Relaxed structures from a DFT study of Au on Si's site at the Frank partial of vacancy type in Si (Fd-3m)

They can include metastable forms and reference structures, such as a clean host or a free molecule. Learned potentials proposed many of the starting structures, and made any amorphous part.

The defect in the dipole's cell (AuSi615, net moment 1 μB), relaxed in r2SCAN:
616
Lattice="21.269 -20.057 -2.2998 19.0102 20.057 1.6686 0 0 15.3992" pbc="T T T"
Si 34.019 -6.037 -0.569
Si 34.007 -3.636 -0.575
Si 29.582 -3.116 -0.575
Si 36.248 -2.787 -0.597
Si 36.224 -0.392 -0.602
Si 31.848 -7.052 -0.537
Si 22.994 -13.387 -0.358
Si 23.027 -11.035 -0.365
Si 29.713 -10.603 -0.444
Si 25.256 -10.163 -0.394
Si 25.291 -7.804 -0.398
Si 20.739 -7.299 -0.359
Si 27.48 -6.799 -0.436
Si 20.735 -4.993 -0.357
Si 27.514 -4.419 -0.427
Si 22.936 -4.221 -0.367
Si 18.613 -1.135 -0.376
Si 18.426 -17.278 -0.328
Si 20.702 -16.526 -0.339
Si 20.737 -14.176 -0.336
Si 16.181 -13.316 -0.297
Si 16.2 -10.954 -0.292
Si 18.482 -10.339 -0.327
Si 18.5 -8.021 -0.337
Si 14.022 -6.876 -0.294
Si 14.04 -4.542 -0.332
Si 16.347 -4.167 -0.348
Si 22.777 -1.941 -0.305
Si 11.762 -9.706 -0.193
Si 11.731 -7.32 -0.162
Si 24.89 -1.123 -0.25
Si 24.807 1.146 -0.171
Si 7.358 -6.051 -0.082
Si 27.067 1.438 -0.057
Si 7.391 -3.634 -0.04
Si 9.661 -2.885 -0.046
Si 2.809 -0.383 0.049
Si 0.558 0.391 0.031
Si 7.312 0.438 0.133
Si 9.549 -0.35 0.244
Si 30.416 0.513 1.115
Si 13.188 -1.366 1.271
Si 32.729 -0.421 1.3
Si 39.681 -0.381 1.313
Si 37.427 0.394 1.297
Si 30.583 2.991 1.349
Si 30.701 -6.321 1.387
Si 30.672 -3.89 1.392
Si 32.841 -2.864 1.35
Si 15.468 -1.138 1.426
Si 32.872 3.674 1.375
Si 32.916 6.09 1.414
Si 26.367 -13.262 1.539
Si 26.394 -10.887 1.527
Si 28.574 -9.889 1.486
Si 28.604 -7.503 1.483
Si 24.131 -7.14 1.536
Si 24.14 -4.81 1.547
Si 26.337 -3.865 1.526
Si 15.442 1.128 1.525
Si 28.557 7.366 1.488
Si 28.524 9.751 1.519
Si 21.854 -17.29 1.582
Si 24.115 -16.493 1.573
Si 17.313 -14.124 1.619
Si 24.138 -14.131 1.564
Si 19.592 -13.424 1.593
Si 19.623 -11.084 1.592
Si 21.878 -10.317 1.565
Si 15.114 -10.086 1.641
Si 21.903 -7.983 1.56
Si 15.112 -7.743 1.626
Si 17.402 -7.238 1.591
Si 17.426 -4.94 1.578
Si 19.646 -4.225 1.571
Si 12.969 -3.652 1.592
Si 19.629 -1.92 1.558
Si 26.198 -1.558 1.626
Si 21.776 -1.15 1.614
Si 17.551 1.948 1.597
Si 23.962 4.186 1.647
Si 26.266 4.572 1.64
Si 26.271 6.907 1.609
Si 21.791 8.039 1.649
Si 21.802 10.358 1.649
Si 24.083 10.981 1.615
Si 24.094 13.343 1.627
Si 12.84 -10.633 1.716
Si 21.724 1.151 1.67
Si 17.366 4.227 1.675
Si 12.777 4.418 1.738
Si 19.566 5.005 1.662
Si 19.552 7.311 1.673
Si 14.993 7.807 1.715
Si 15.021 10.167 1.721
Si 17.249 11.043 1.689
Si 17.274 13.396 1.691
Si 19.53 14.186 1.667
Si 19.555 16.537 1.678
Si 21.83 17.29 1.666
Si 8.415 -6.992 1.826
Si 10.66 -6.364 1.788
Si 10.664 -3.946 1.836
Si 27.853 0.183 1.815
Si 23.871 1.913 1.759
Si 12.804 6.796 1.756
Si 10.561 10.597 1.776
Si 3.972 -3.552 1.915
Si 6.244 -2.802 1.902
Si 3.991 2.798 1.948
Si 10.695 3.143 1.934
Si 6.228 3.657 1.937
Si 6.239 6.05 1.912
Si 8.419 7.05 1.879
Si 6.192 -0.39 2.032
Si 3.952 0.405 1.985
Si 10.569 0.678 2.225
Au 29.747 -0.781 3.128
Si 12.613 -0.118 3.139
Si 36.259 -2.788 3.24
Si 36.272 -0.394 3.198
Si 34.019 0.401 3.171
Si 31.851 -7.059 3.307
Si 34.024 -6.045 3.274
Si 34.022 -3.646 3.257
Si 29.515 -3.201 3.347
Si 34.008 2.821 3.285
Si 36.284 3.567 3.269
Si 29.712 -10.602 3.407
Si 27.456 -6.839 3.423
Si 27.493 -4.485 3.445
Si 16.466 -1.899 3.372
Si 14.231 1.583 3.444
Si 29.644 4.004 3.358
Si 29.632 6.414 3.392
Si 31.874 7.039 3.357
Si 18.428 -17.279 3.518
Si 20.703 -16.528 3.509
Si 20.736 -14.178 3.513
Si 22.991 -13.393 3.492
Si 23.022 -11.043 3.486
Si 18.487 -10.335 3.522
Si 25.248 -10.18 3.458
Si 18.505 -8.016 3.512
Si 25.276 -7.828 3.458
Si 20.747 -7.293 3.49
Si 20.744 -4.986 3.491
Si 14.04 -4.543 3.518
Si 16.347 -4.168 3.501
Si 22.95 -4.214 3.48
Si 22.832 -1.93 3.519
Si 18.612 -1.136 3.47
Si 18.561 1.164 3.524
Si 25.182 7.775 3.538
Si 25.175 10.12 3.531
Si 27.448 10.678 3.462
Si 16.192 -13.311 3.554
Si 16.205 -10.949 3.558
Si 14.022 -6.876 3.556
Si 24.965 -1.123 3.553
Si 20.705 1.934 3.582
Si 27.35 3.661 3.559
Si 13.979 3.868 3.638
Si 20.664 4.24 3.581
Si 16.168 4.82 3.61
Si 22.882 4.96 3.571
Si 16.162 7.147 3.631
Si 22.894 7.259 3.569
Si 18.388 7.995 3.603
Si 18.402 10.328 3.608
Si 20.656 11.099 3.579
Si 13.897 13.267 3.647
Si 20.679 13.438 3.586
Si 16.125 14.138 3.619
Si 22.957 14.142 3.56
Si 16.139 16.502 3.617
Si 18.4 17.298 3.605
Si 11.763 -9.706 3.658
Si 11.731 -7.319 3.688
Si 24.956 1.14 3.657
Si 11.666 7.489 3.693
Si 11.7 9.879 3.693
Si 13.877 10.888 3.651
Si 7.358 -6.05 3.767
Si 7.39 -3.633 3.809
Si 9.661 -2.884 3.803
Si 27.264 1.339 3.789
Si 9.56 6.319 3.803
Si 2.809 -0.382 3.897
Si 0.558 0.39 3.875
Si 7.365 2.873 3.866
Si 9.548 3.889 3.852
Si 7.31 0.438 3.982
Si 9.547 -0.349 4.093
Si 30.841 0.4 5.007
Si 13.187 -1.365 5.12
Si 33.021 -0.435 5.126
Si 37.429 0.393 5.138
Si 30.727 -3.957 5.202
Si 32.894 -2.876 5.186
Si 39.683 -0.38 5.158
Si 30.645 2.913 5.248
Si 32.897 3.676 5.232
Si 28.577 -9.893 5.342
Si 28.613 -7.509 5.336
Si 30.732 -6.362 5.259
Si 15.466 -1.137 5.274
Si 32.931 6.091 5.264
Si 28.56 7.365 5.338
Si 21.855 -17.289 5.432
Si 24.115 -16.493 5.423
Si 24.139 -14.131 5.414
Si 19.597 -13.422 5.444
Si 26.368 -13.263 5.391
Si 19.624 -11.083 5.443
Si 26.396 -10.889 5.379
Si 21.877 -10.319 5.416
Si 21.898 -7.987 5.414
Si 17.403 -7.237 5.44
Si 24.123 -7.146 5.39
Si 17.427 -4.939 5.426
Si 24.124 -4.819 5.406
Si 19.649 -4.225 5.417
Si 26.313 -3.881 5.38
Si 12.968 -3.652 5.442
Si 19.648 -1.919 5.392
Si 21.801 -1.152 5.439
Si 15.441 1.129 5.373
Si 17.55 1.949 5.442
Si 28.525 9.751 5.369
Si 17.321 -14.12 5.471
Si 15.114 -10.088 5.491
Si 15.112 -7.744 5.476
Si 26.119 -1.582 5.517
Si 21.76 1.149 5.493
Si 17.366 4.227 5.523
Si 23.966 4.179 5.489
Si 26.268 4.561 5.476
Si 19.566 5.005 5.508
Si 26.276 6.899 5.451
Si 19.552 7.312 5.521
Si 21.79 8.039 5.497
Si 21.801 10.358 5.497
Si 17.248 11.043 5.538
Si 24.082 10.982 5.463
Si 24.093 13.344 5.475
Si 17.274 13.396 5.539
Si 19.53 14.187 5.516
Si 19.555 16.537 5.525
Si 21.83 17.291 5.514
Si 12.839 -10.637 5.565
Si 10.659 -6.364 5.638
Si 23.918 1.902 5.562
Si 12.776 4.418 5.588
Si 12.803 6.796 5.605
Si 14.992 7.807 5.564
Si 15.02 10.167 5.569
Si 10.562 10.593 5.624
Si 8.414 -6.991 5.675
Si 10.663 -3.946 5.686
Si 8.418 7.051 5.73
Si 3.972 -3.551 5.763
Si 6.243 -2.801 5.751
Si 27.752 0.114 5.823
Si 3.951 0.406 5.834
Si 3.991 2.798 5.798
Si 10.694 3.143 5.783
Si 6.228 3.657 5.788
Si 6.239 6.051 5.762
Si 6.191 -0.389 5.882
Si 10.567 0.677 6.075
Si 29.768 -0.668 6.808
Si 12.612 -0.118 6.988
Si 34.036 -6.054 7.129
Si 34.041 -3.658 7.105
Si 29.607 -3.145 7.101
Si 36.277 -2.792 7.095
Si 36.34 -0.398 7.079
Si 34.12 0.41 7.054
Si 34.037 2.825 7.138
Si 36.303 3.572 7.123
Si 31.87 -7.082 7.173
Si 16.475 -1.897 7.214
Si 29.634 3.994 7.188
Si 29.628 6.409 7.241
Si 31.873 7.032 7.204
Si 22.997 -13.386 7.343
Si 23.028 -11.034 7.337
Si 29.715 -10.608 7.261
Si 25.257 -10.164 7.308
Si 25.291 -7.804 7.307
Si 20.738 -7.299 7.342
Si 27.481 -6.799 7.268
Si 20.731 -4.992 7.344
Si 27.519 -4.419 7.284
Si 16.348 -4.166 7.349
Si 22.932 -4.219 7.334
Si 18.623 -1.136 7.307
Si 14.23 1.584 7.292
Si 27.447 10.678 7.311
Si 18.439 -17.276 7.374
Si 20.711 -16.524 7.362
Si 20.741 -14.173 7.365
Si 16.186 -13.319 7.403
Si 16.2 -10.956 7.409
Si 18.482 -10.34 7.373
Si 18.499 -8.021 7.363
Si 14.022 -6.876 7.406
Si 14.041 -4.542 7.367
Si 22.778 -1.937 7.382
Si 24.891 -1.117 7.43
Si 18.576 1.164 7.36
Si 20.724 1.933 7.408
Si 27.333 3.679 7.408
Si 20.664 4.239 7.426
Si 22.881 4.956 7.413
Si 22.895 7.256 7.414
Si 25.183 7.772 7.38
Si 25.175 10.118 7.377
Si 20.655 11.099 7.428
Si 20.678 13.438 7.435
Si 22.956 14.143 7.408
Si 11.762 -9.707 7.507
Si 11.732 -7.32 7.537
Si 24.867 1.15 7.536
Si 13.979 3.868 7.487
Si 16.168 4.82 7.458
Si 16.161 7.147 7.48
Si 11.666 7.489 7.544
Si 18.387 7.996 7.451
Si 11.701 9.878 7.543
Si 18.402 10.328 7.457
Si 13.878 10.886 7.501
Si 13.9 13.264 7.494
Si 16.127 14.137 7.467
Si 16.144 16.502 7.463
Si 18.403 17.299 7.453
Si 7.356 -6.048 7.616
Si 7.389 -3.632 7.659
Si 9.66 -2.884 7.653
Si 2.809 -0.382 7.746
Si 0.559 0.391 7.726
Si 27.146 1.382 7.684
Si 7.364 2.873 7.716
Si 9.548 3.889 7.702
Si 9.56 6.319 7.654
Si 7.308 0.438 7.834
Si 9.547 -0.349 7.944
Si 30.735 0.364 8.801
Si 32.97 -0.425 8.928
Si 30.733 -3.889 9.041
Si 32.912 -2.865 9.028
Si 13.195 -1.366 8.968
Si 39.707 -0.382 9.023
Si 37.467 0.397 9.011
Si 30.721 -6.324 9.084
Si 15.476 -1.136 9.12
Si 30.621 2.912 9.071
Si 32.889 3.661 9.075
Si 32.921 6.08 9.113
Si 26.369 -13.26 9.241
Si 26.397 -10.884 9.228
Si 28.578 -9.885 9.189
Si 28.615 -7.495 9.182
Si 24.125 -7.141 9.237
Si 24.126 -4.813 9.249
Si 26.316 -3.864 9.224
Si 19.62 -1.921 9.249
Si 15.448 1.129 9.216
Si 28.555 7.366 9.184
Si 28.523 9.752 9.218
Si 21.856 -17.289 9.287
Si 24.116 -16.492 9.275
Si 17.317 -14.122 9.32
Si 24.14 -14.129 9.266
Si 19.594 -13.423 9.294
Si 19.623 -11.084 9.293
Si 21.877 -10.317 9.266
Si 15.11 -10.091 9.34
Si 21.898 -7.985 9.262
Si 15.108 -7.747 9.326
Si 17.398 -7.24 9.29
Si 17.421 -4.942 9.277
Si 19.639 -4.227 9.27
Si 12.97 -3.651 9.291
Si 21.764 -1.149 9.301
Si 17.558 1.948 9.281
Si 23.952 4.188 9.341
Si 26.255 4.574 9.325
Si 26.268 6.909 9.301
Si 21.79 8.038 9.342
Si 21.8 10.358 9.345
Si 24.08 10.983 9.309
Si 24.092 13.345 9.324
Si 12.836 -10.64 9.414
Si 26.079 -1.573 9.371
Si 21.712 1.151 9.354
Si 23.854 1.917 9.435
Si 17.366 4.227 9.371
Si 12.778 4.418 9.438
Si 19.565 5.004 9.355
Si 19.551 7.311 9.369
Si 14.993 7.806 9.414
Si 15.021 10.167 9.42
Si 17.249 11.043 9.388
Si 17.275 13.396 9.389
Si 19.531 14.186 9.366
Si 19.556 16.537 9.375
Si 21.83 17.291 9.365
Si 8.413 -6.988 9.523
Si 10.659 -6.363 9.487
Si 10.664 -3.945 9.535
Si 12.803 6.796 9.456
Si 10.571 10.578 9.486
Si 3.97 -3.551 9.615
Si 6.242 -2.802 9.602
Si 3.989 2.797 9.649
Si 10.695 3.142 9.633
Si 6.227 3.655 9.639
Si 6.239 6.049 9.614
Si 8.419 7.047 9.582
Si 6.187 -0.389 9.734
Si 27.694 0.133 9.677
Si 3.944 0.405 9.688
Si 10.573 0.677 9.925
Si 29.711 -0.669 10.652
Si 12.62 -0.116 10.836
Si 36.274 -2.788 10.944
Si 36.308 -0.393 10.915
Si 34.076 0.409 10.881
Si 31.856 -7.05 11.011
Si 34.033 -6.045 10.976
Si 34.04 -3.649 10.958
Si 29.588 -3.138 10.956
Si 34.026 2.824 10.987
Si 36.296 3.57 10.972
Si 29.62 3.987 11.028
Si 29.715 -10.601 11.107
Si 27.48 -6.797 11.116
Si 27.51 -4.418 11.129
Si 16.468 -1.899 11.07
Si 14.241 1.584 11.14
Si 29.622 6.406 11.083
Si 31.867 7.029 11.052
Si 18.424 -17.278 11.227
Si 20.702 -16.527 11.213
Si 20.736 -14.176 11.215
Si 22.994 -13.387 11.193
Si 23.027 -11.035 11.186
Si 18.48 -10.341 11.222
Si 25.256 -10.163 11.157
Si 18.497 -8.022 11.212
Si 25.29 -7.803 11.155
Si 20.737 -7.3 11.19
Si 20.731 -4.993 11.192
Si 14.039 -4.543 11.218
Si 16.346 -4.167 11.201
Si 22.931 -4.218 11.181
Si 22.756 -1.939 11.234
Si 18.612 -1.136 11.169
Si 18.55 1.164 11.216
Si 25.175 7.783 11.228
Si 25.172 10.126 11.225
Si 27.444 10.684 11.157
Si 16.182 -13.319 11.252
Si 16.198 -10.957 11.258
Si 14.021 -6.876 11.255
Si 24.86 -1.112 11.284
Si 20.691 1.936 11.269
Si 27.317 3.687 11.252
Si 13.981 3.867 11.337
Si 20.656 4.242 11.278
Si 16.17 4.819 11.309
Si 22.871 4.963 11.266
Si 16.163 7.147 11.33
Si 22.889 7.262 11.265
Si 18.389 7.995 11.302
Si 18.402 10.328 11.308
Si 20.656 11.098 11.278
Si 13.907 13.261 11.35
Si 20.678 13.438 11.286
Si 16.133 14.135 11.322
Si 22.955 14.142 11.26
Si 16.151 16.499 11.319
Si 18.409 17.298 11.307
Si 11.76 -9.707 11.355
Si 11.73 -7.32 11.387
Si 24.831 1.153 11.385
Si 11.67 7.483 11.399
Si 11.707 9.871 11.402
Si 13.882 10.883 11.354
Si 7.357 -6.049 11.467
Si 7.39 -3.633 11.509
Si 9.661 -2.884 11.503
Si 27.106 1.395 11.534
Si 9.562 6.316 11.505
Si 2.807 -0.383 11.608
Si 0.554 0.391 11.596
Si 7.365 2.872 11.566
Si 9.55 3.887 11.553
Si 7.311 0.437 11.682
Si 9.549 -0.349 11.792
Si 30.716 0.384 12.617
Si 13.191 -1.365 12.819
Si 32.941 -0.418 12.772
Si 30.714 -6.313 12.937
Si 30.72 -3.873 12.901
Si 32.899 -2.857 12.877
Si 39.664 -0.38 12.882
Si 37.399 0.393 12.877
Si 30.611 2.925 12.914
Si 32.88 3.663 12.924
Si 28.577 -9.884 13.036
Si 28.614 -7.494 13.03
Si 15.471 -1.136 12.975
Si 32.917 6.082 12.962
Si 28.549 7.376 13.024
Si 21.855 -17.289 13.134
Si 24.115 -16.492 13.123
Si 24.139 -14.129 13.114
Si 19.589 -13.426 13.143
Si 26.368 -13.259 13.089
Si 19.621 -11.086 13.142
Si 26.397 -10.883 13.076
Si 21.876 -10.319 13.115
Si 21.897 -7.986 13.11
Si 17.399 -7.239 13.14
Si 24.124 -7.14 13.085
Si 17.423 -4.942 13.127
Si 24.126 -4.812 13.096
Si 19.642 -4.227 13.12
Si 26.313 -3.86 13.072
Si 12.969 -3.651 13.141
Si 19.623 -1.921 13.107
Si 15.445 1.129 13.074
Si 17.554 1.949 13.145
Si 26.261 6.922 13.146
Si 28.52 9.758 13.062
Si 17.309 -14.127 13.17
Si 15.111 -10.089 13.19
Si 15.109 -7.745 13.175
Si 26.064 -1.569 13.212
Si 21.768 -1.15 13.164
Si 21.693 1.151 13.205
Si 17.366 4.227 13.224
Si 23.944 4.191 13.191
Si 26.242 4.593 13.166
Si 19.566 5.005 13.211
Si 19.552 7.312 13.222
Si 21.79 8.039 13.198
Si 21.801 10.358 13.198
Si 17.25 11.042 13.241
Si 24.082 10.982 13.163
Si 24.093 13.343 13.175
Si 17.275 13.396 13.245
Si 19.531 14.186 13.219
Si 19.554 16.537 13.231
Si 21.829 17.291 13.219
Si 12.837 -10.636 13.263
Si 10.659 -6.364 13.337
Si 23.829 1.919 13.286
Si 12.78 4.414 13.289
Si 12.806 6.792 13.309
Si 14.994 7.806 13.266
Si 15.023 10.167 13.274
Si 10.564 10.598 13.327
Si 8.414 -6.992 13.375
Si 10.664 -3.946 13.385
Si 8.42 7.051 13.43
Si 3.973 -3.552 13.466
Si 6.245 -2.802 13.452
Si 27.663 0.148 13.505
Si 3.955 0.406 13.538
Si 3.992 2.798 13.499
Si 10.696 3.14 13.483
Si 6.229 3.658 13.488
Si 6.24 6.051 13.463
Si 6.194 -0.39 13.583
Si 10.57 0.676 13.775
Si 29.682 -0.626 14.468
Si 12.615 -0.119 14.688
Si 33.944 0.4 14.788
Si 34.002 2.821 14.843
Si 36.281 3.564 14.823
Si 16.467 -1.898 14.922
Si 29.606 4.029 14.861
Si 29.615 6.431 14.923
Si 31.866 7.035 14.901
Si 14.234 1.582 14.994
Si 27.446 10.678 15.01
Si 18.56 1.165 15.076
Si 20.704 1.935 15.135
Si 27.308 3.72 15.087
Si 20.661 4.241 15.132
Si 22.878 4.961 15.124
Si 22.893 7.26 15.119
Si 25.181 7.775 15.087
Si 25.174 10.12 15.08
Si 20.657 11.098 15.13
Si 20.68 13.437 15.137
Si 22.957 14.141 15.11
Si 13.981 3.866 15.189
Si 16.17 4.819 15.16
Si 16.163 7.146 15.182
Si 11.667 7.49 15.244
Si 18.389 7.994 15.153
Si 11.701 9.881 15.245
Si 18.403 10.327 15.159
Si 13.878 10.89 15.204
Si 13.897 13.27 15.203
Si 16.125 14.14 15.173
Si 16.137 16.505 15.176
Si 18.397 17.3 15.16
Si 7.366 2.873 15.415
Si 9.55 3.888 15.401
Si 9.561 6.319 15.353
